Calculations on the point defect Cr_In in bixbyite In2O3 (charge 0, spin 3/2, on the In site with 6 O at a mean 2.18 Å, about S6 symmetry, nucleus: In with 6 O at 2.13 to 2.23 Å, 3.31 Å from the atom with the most spin, mean of 6 alike) with r²SCAN on HSE06 geometries yield an indium-115 quadrupole coupling constant eQV_zz/h of 117 MHz and a net unpaired spin inside the atomic Voronoi polyhedron of 0.006 electrons.